Simulation summary

ScCu2O4 in No. 88 by SevenNet-l3i5 (machine-learned potential) => volume 10 Å³/atom
NiCo4Ga3 in No. 123 by PET-OMat-S (machine-learned potential) => bulk modulus 172 GPa
Ni7Cu2 in No. 162 by PBEsol => formation energy 0.0 eV/atom
B2 NiMn in Pm-3m by r²SCAN => net magnetic moment 2.4 μB/atom
Rh3Mg2In in No. 123, lattice fixed to that of Rh3Zn2In by PBEsol => elastic constant C33 289.8 GPa, elastic constant C44 110.0 GPa, Poisson's ratio (Hill average) 0.298, longitudinal speed of sound in a polycrystal 5.855 km/s, transverse speed of sound in a polycrystal 3.140 km/s, elastic Debye temperature 431.7 K
AgCd2InS4 in No. 8 by r²SCAN => lattice constant a 15.15 Å, lattice constant b 4.133 Å, lattice constant c 7.198 Å, density 4.765 g/cm³, mean distance to the nearest neighbour 2.489 Å, β of the conventional cell 117.1 °
NiAg2Mn2O6 in R3 by r2SCAN+rVV10 (remark: doubtful: it includes the strain energy of another functional's geometry) => formation energy -1.4 eV/atom
RbInS2 in No. 166 by TASK => hole mass (harmonic mean over directions) 0.770 m_e